| compound | space group | theory | formation energy [eV per atom] |
|---|---|---|---|
| Co1 Ir1 Ni5 Pd1 Si8 | Pm | r2SCAN | -0.5 |
| Cd3ZnS4 | Pmm2 | LDA | -0.7 |